First-principles data

clean α-Al2O3(0001), surface Al atom (bonded to 3 O, and to C and Co of the adsorbate; 0.5 Å above the adsorbate-free surface's top heavy atom) beside intact adsorbed dicobalt hexacarbonyl tert-butylacetylene, surface concentration Γ = 0.73 nm⁻²
functional: HSE06 ΔSCF on r²SCAN+rVV10 geometries
remark: its lab check passed, but had no case like this; its calibration, in a metal, may not carry over; a bond of the surface opens
core-level Al 2p3/2 binding energy (from the vacuum level of the adsorbate-free surface, calibrated to one measured line): 79.17 eV

bare Al(111), surface Al atom (bonded to H and 7 Al; 0.1 Å below the adsorbate-free surface's top heavy atom) beside the adsorbed product of the step Et* → CH2=CH2* + H* (earlier: Et is adsorbed alone), coverage 0.91 per nm²
functional: PBEsol ΔSCF on r²SCAN+rVV10 geometries
remark: its lab check passed, but had no case like this; the product may have lower forms
core-level Al 2p3/2 binding energy (from the Fermi level, calibrated to one measured line): 72.72 eV
core-level Al 2p3/2 binding-energy shift (relative to the substrate's own line): 0.08 eV

(0001)-oriented AlN with three-quarters of a monolayer of fluorine atoms, referenced to the topmost aluminum layer, surface Al atom (bonded to 3 N, and to N of the adsorbate; 1.8 Å below the adsorbate-free surface's top heavy atom) beside intact adsorbed NH3, surface concentration Γ = 1.00 nm⁻²
functional: r²SCAN ΔSCF on r²SCAN+rVV10 geometries
remark: its lab check passed, but had no case like this; the slab has an unscreened polarization field; the slab's own field lowers the top's lines by roughly 0.55 eV against the substrate's; its calibration, in a metal, may not carry over; a bond of the surface opens
core-level Al 2p3/2 binding energy (from the vacuum level of the adsorbate-free surface, calibrated to one measured line): 80.07 eV